Calculated properties

- Ru(0001)-(1×1)-H with H in all fcc hollows, surface Ru atom (bonded to 3 H and 9 Ru, and to P of the adsorbate; 0.4 Å above the adsorbate-free surface's top heavy atom) beside intact adsorbed PCl3, areal coverage of 0.99 per square nanometer: RPBE ΔSCF on r2SCAN+rVV10 geometries (remark: its lab check passed, but had no case like this) Ru 3d5/2 core-level binding energy relative to EF (calibrated against one experimental peak) 280.00 eV, Ru 3d5/2 relative binding energy (substrate line set to zero) 0.01 eV
- clean W(110) surface, Ru atom (bonded to 6 C, and to 4 W of the surface) of intact adsorbed RuCp2, areal coverage of 0.88 per square nanometer: PBEsol ΔSCF on r2SCAN+rVV10 geometries (remark: its lab check passed, but had no case like this; partly dissociated, with a bond stretched by over 18%; its calibration, in a metal, may not carry over; less sure for a transition metal in a compound) Ru 3d5/2 core-level binding energy relative to EF (calibrated against one experimental peak) 279.79 eV
- hydroxylated monoclinic ZrO2(-111), with 4.5 bridging OH per nm², Ru atom (bonded to 7 C) of intact adsorbed tricarbonyl(1,3-cyclohexadiene)ruthenium, coverage 0.75 per nm²: r2SCAN ΔSCF on r2SCAN+rVV10 geometries (remark: its lab check passed, but had no case like this; its calibration, in a metal, may not carry over; less sure for a transition metal in a compound) BE(Ru 3d5/2) relative to E_vac of the surface prior to adsorption (single-line experimental calibration) 286.97 eV
- Si-terminated bare CoSi2(111) surface (outermost trilayer Si-Co-Si), Ru atom (in O3Ru; bonded to 3 O, and to Si and 2 Co of the surface) of reacted RuO4 (split into O3Ru (on Co and Si) and O (on Co and Si)), areal coverage of 0.91 per square nanometer: r2SCAN ΔSCF on r2SCAN+rVV10 geometries (remark: its lab check passed, but had no case like this; its calibration, in a metal, may not carry over; other products may be lower; less sure for a transition metal in a compound) Ru 3d5/2 core-level binding energy relative to EF (calibrated against one experimental peak) 279.99 eV
- clean (110) surface of InP, Ru atom (bonded to 4 O) of intact adsorbed RuO4, areal coverage of 0.68 per square nanometer: PBEsol ΔSCF on r2SCAN+rVV10 geometries (remark: its lab check passed, but had no case like this; partly dissociated, with a bond stretched by over 18%; its calibration, in a metal, may not carry over; at best metastable, as a reacted form is lower; less sure, as electrons probably drifted into a level that the hole pulls down; less sure for a transition metal in a compound) BE(Ru 3d5/2) relative to E_vac of the surface prior to adsorption (single-line experimental calibration) 286.46 eV
- non-crystalline HfO2 carrying 6.7 OH per nm² of surface, Ru atom (in a molecule with no bond to the surface; bonded to 10 C) of intact adsorbed Ru(EtCp)2, areal coverage of 0.84 per square nanometer: PBEsol ΔSCF on r2SCAN+rVV10 geometries (remark: its lab check passed, but had no case like this; one small patch, and a learned potential made the glass; its calibration, in a metal, may not carry over; less sure for a transition metal in a compound) BE(Ru 3d5/2) relative to E_vac of the surface prior to adsorption (single-line experimental calibration) 284.78 eV